Compound; Space group; System; Theory; Remark; Result
ZnInAl₁₀; C2/m, No. 12; -; HSE06; doubtful: it includes the strain energy of another functional's geometry; ΔE_mix vs. Cmmm ZnAl₅ and Cmmm InAl₅ 8.825 meV/atom
Ga₆Te₄SeS; Cm, No. 8; freestanding sheet, 1-layer slab; rev-vdW-DF2; doubtful; EA 3.76 eV
TiSn₂TaS₈; P2/m, No. 10; freestanding sheet, 1-layer slab; optPBE-vdW; doubtful: the cells may differ in a second way, such as a distortion that only some of them made, so their differences needn't come from the stated change; electron work function 5.95 eV
Sr₃Ca₃As₄P₂; P-62m, No. 189; -; PBEsol; -; ΔE_mix vs. P-62m Ca₃As₂P and P-62m Sr₃As₂P 13.25 meV/atom
Pd₁₁PtAl₄; Amm2, No. 38; -; PET-OMat-S (machine-learned potential); -; volume per atom 14.9 Å^3/atom
CdAs₄; P2₁/c, No. 14; Ge-for-As substitution (4-fold site), 1 out of 24; r2SCAN; -; "lattice parameter a 5.491 Å; lattice constant b 5.560 Å; length of lattice vector c 8.101 Å; mean dopant–neighbour distance over the 4 closest atoms 2.596 Å; volumetric strain based on volume per atom -0.059 %"
Pt₃Ni₄Ge₄; P3m1, No. 156; Fe-for-Pt substitution (14-fold site), 1 out of 9; PBEsol; doubtful; total spin moment m_s of the cell 1.556 μ_B
LaCO; C2/m, No. 12; (010)-oriented surface, 5.9-Å-thick slab; r2SCAN; -; calculated band-gap energy 3.15 eV
Cd₅S₃Te₂; R3m, No. 160; (11-20)-oriented surface, 8.6-Å-thick slab; optPBE-vdW; doubtful: it includes the strain energy of another functional's geometry; specific surface energy 0.32 J/m^2
CaPd₄In₂Sn; R-3m, No. 166; Ge-for-Sn substitution, 14.3% Ge substitution; r2SCAN; -; "lattice parameter a 4.698 Å; length of lattice vector c 23.10 Å; mean dopant–neighbour distance over the 8 closest atoms 2.636 Å; volumetric strain based on volume per atom -0.278 %"
Sc₂SbBi; R-3m, No. 166; -; PBEsol; -; density of states within about 0.4 eV of the Fermi energy 0.226 states/eV per atom
MgPbSSe; P2/m; neutral Mg-on-Pb antisite (next to 2 S and 4 Se), 32-atom cell, from the pure elements; r2SCAN; -; E_form -1.59 eV
disilver selenide (Ag₂Se); Pnma, No. 62; (010)-oriented surface, 9.6-Å-thick slab; PBEsol+D3(BJ); -; EA 4.44 eV
NbW₃Co₂Ni₂Ge₄; Pm, No. 6; -; SevenNet-0 (machine-learned potential); -; Debye characteristic temperature from elastic data 236.4 K
LaPd₄Ag₂; I4/mmm, No. 139; -; SOGGA; -; density of states within about 0.4 eV of the Fermi energy 0.420 states/eV per atom
Y4SiGeS2; I-4m2; -; HSE03; -; calculated band-gap energy 0.00 eV